Within r²SCAN+rVV10, the cubic GaN(110)/cubic ZrO2(111) interface is found to have an ideal work of separation of 1.85 J m⁻², a minimum interfacial distance of 1.88 Å and an interface dipole Δ of 0.27 eV.